DFT results

| crystal | space group | method | remark | ΔEf [eV per atom] |
|---|---|---|---|---|
| InGaAl4Sb6 | Cm | DFT (r2SCAN) | - | -0.2 |
| ordered K2AgAuSe1.5S0.5 | Imm2, no. 44 | DFT (r2SCAN) | - | -0.8 |
| Sc3Ru2PdIn3 | P-62m, no. 189 | r²SCAN+SOC | doubtful: it includes the strain energy of another functional's geometry | -0.6 |
| Sc4CoPd2Zn | R-3m, no. 166 | PET-OMat-S (machine-learned potential) | - | -0.6 |
| CdSnO3 | P21/m, no. 11 | DFT (r2SCAN) | - | -1.5 |
| ZrTaO4 | P21/c, no. 14 | hybrid DFT (HSE06) | doubtful: it includes the strain energy of another functional's geometry | -3.0 |
| Zr3Ni2PdAl3 | P-62m, no. 189 | DFT (r2SCAN) | - | -0.7 |
| Ni6Ga2N | Fm-3m, no. 225 | hybrid DFT (HSE06) | doubtful: it includes the strain energy of another functional's geometry | -0.2 |